Calculated properties

Task: estimate the BEEF-vdW result for a neutral Al vacancy in Sc3CoAl3Sn2 (space group P31m) (27-atom cell).
Answer: density of states within about 0.4 eV of the Fermi level 0.459 states/eV per atom

Task: estimate the DFT-LDA result for a neutral Pt-on-Ir antisite in Ir2RhPt (space group P4/mmm) (32-atom cell).
Answer: density of states within about 0.4 eV of the Fermi level 1.317 states/eV per atom

Q: What does r2SCAN+rVV10+SOC give for calcium at the yttrium position (Ca_Y) in Y2IrNi (space group Fm-3m, no. 225) (1-in-16 replacement)?
A: The density of states within about 0.4 eV of the Fermi level is 0.518 states/eV per atom.

Task: estimate the rMS-RPBEl result for a neutral Zr vacancy (8-fold site) in Zr5In3 (space group P63/mcm) (32-atom cell).
Answer: density of states within about 0.4 eV of the Fermi level 1.080 states/eV per atom

Task: estimate the r2SCAN+SOC result for lead at the silver position (Pb_Ag) (next to 1 Ag, 1 In and 7 La) in La3Ag3In (space group P-1, no. 2) (1-in-12 replacement).
Answer: density of states within about 0.4 eV of the Fermi level 1.008 states/eV per atom

Q: What does DFT (r2SCAN) give for cobalt at the palladium position (Co_Pd) in Ba2Pd6AuB (space group R-3m, no. 166) (1-in-24 replacement)?
A: The density of states within about 0.4 eV of the Fermi level is 0.280 states/eV per atom, the spin polarisation near the Fermi level is -5.61 %, the net spin moment of the cell is 1.774 μB and the largest spin moment on one atom is 1.827 μB.

Task: estimate the DFT (PBEsol) result for BiRu3O6 (space group R3).
Answer: density of states within about 0.4 eV of the Fermi level 0.644 states/eV per atom

Q: What does DFT (PBEsol) give for a neutral niobium-on-titanium antisite (Nb_Ti) in TiTa2NbC4 (space group P4/mmm, no. 123) (supercell size: 32 atoms)?
A: The density of states within about 0.4 eV of the Fermi level is 0.321 states/eV per atom.

Task: estimate the hybrid DFT (HSE06) result for tin at the arsenic position (Sn_As) (next to 3 Hf and 3 Ta) in HfTa3C2As2 (space group P3m1, no. 156) (1-in-8 replacement).
Answer: density of states within about 0.4 eV of the Fermi level 0.211 states/eV per atom

Task: estimate the DFT-LDA result for Ti2TaNbN4 (space group I4/mmm).
Answer: density of states within about 0.4 eV of the Fermi level 0.452 states/eV per atom

Q: What does HSE03 give for a neutral gallium vacancy defect (v_Ga) (5-fold site) in Sr2AgGa3Ge4 (space group P-4m2, no. 115) (supercell size: 30 atoms)?
A: The density of states within about 0.4 eV of the Fermi level is 0.306 states/eV per atom.

Task: estimate the r2SCAN+rVV10 result for palladium at the platinum position (Pd_Pt) (next to 4 Pt and 8 Ti) in Ti5Pt3 (space group Cmmm, no. 65) (1-in-12 replacement).
Answer: density of states within about 0.4 eV of the Fermi level 1.151 states/eV per atom

Q: What does DFT-LDA give for Mg4YAu5 (space group P4/mmm, no. 123)?
A: The density of states within about 0.4 eV of the Fermi level is 0.385 states/eV per atom.

Task: estimate the HSE06+D3(BJ) result for a neutral selenium-on-sulfur antisite (Se_S) in NbMoSSe3 (space group Pmm2, no. 25) (supercell size: 24 atoms).
Answer: density of states within about 0.4 eV of the Fermi level 0.294 states/eV per atom

Task: estimate the DFT (r2SCAN) result for gold at the silver position (Au_Ag) in TiAg2Al9 (space group P4/mmm, no. 123) (1-in-8 replacement).
Answer: density of states within about 0.4 eV of the Fermi level 0.389 states/eV per atom

Task: estimate the hybrid DFT (HSE06) result for CSi2Ge (space group Pmn21, no. 31).
Answer: density of states within about 0.4 eV of the Fermi level 0.030 states/eV per atom

Task: estimate the DFT-LDA result for Ca2CuO3 (space group Immm).
Answer: density of states within about 0.4 eV of the Fermi level 0.124 states/eV per atom

Q: What does optPBE-vdW give for iron at the ruthenium position (Fe_Ru) (site 5 of 7) in Ru7Co5 (space group P3m1, no. 156) (with 14.3% iron) (remark: not the ground state)?
A: The density of states within about 0.4 eV of the Fermi level is 1.240 states/eV per atom, the spin polarisation near the Fermi level is -12.64 %, the net spin moment of the cell is 8.403 μB and the largest spin moment on one atom is 2.060 μB.

Q: What does DFT (PBEsol) give for a neutral oxygen interstitial (O_i) in Co3GaGe2 (space group P6/mmm, no. 191) (supercell size: 36 atoms)?
A: The density of states within about 0.4 eV of the Fermi level is 0.795 states/eV per atom and the largest spin moment on one atom is 0.253 μB.

Q: What does hybrid DFT (HSE06) give for barium at the calcium position (Ba_Ca) in CaMgNi2In4 (space group Amm2, no. 38) (1-in-4 replacement)?
A: The density of states within about 0.4 eV of the Fermi level is 0.309 states/eV per atom.

Q: What does DFT (PBEsol) give for silicon at the gallium position (Si_Ga) (10-fold site) in La3Ga3Al8 (space group Immm, no. 71) (1-in-9 replacement)?
A: The density of states within about 0.4 eV of the Fermi level is 0.386 states/eV per atom.

Q: What does BEEF-vdW give for Sr3HfV2O9 (space group P-3m1, no. 164)?
A: The density of states within about 0.4 eV of the Fermi level is 0.245 states/eV per atom, the spin polarisation near the Fermi level is 74.91 % and the largest spin moment on one atom is 0.967 μB.

Task: estimate the vdW-DF-C09 result for scandium at the hafnium position (Sc_Hf) in HfCrAl4 (space group Pmma, no. 51) (with 12.5% scandium).
Answer: density of states within about 0.4 eV of the Fermi level 0.570 states/eV per atom, spin polarisation near the Fermi level -8.81 %, net spin moment of the cell 8.732 μB and largest spin moment on one atom 1.335 μB

Q: What does DFT (r2SCAN) give for palladium at the gold position (Pd_Au) (site 2 of 2) in Ca5Au4In (space group P4/mmm, no. 123) (1-in-16 replacement)?
A: The density of states within about 0.4 eV of the Fermi level is 0.523 states/eV per atom.